Computed values

1. Ac3PtO6 in P2/m: r2SCAN hole mass (along b) 2.7 m_e, hole mass (at 4° from a) 3.6 m_e, hole mass (at 4° from the normal to the ab plane) 21 m_e
2. K2LaPuS4 in P2/m: HSE06 theoretical band gap 2.22 eV
3. MoCrIr6 in #187: r2SCAN reflectance (450 nm) 65 %, reflectance (550 nm) 63 %, reflectance (633 nm) 60 %, reflectance (650 nm) 60 %
4. CsTl2MnBr5 in #140: r2SCAN+U+rVV10 distance to the next valence band of its spin 0.00 eV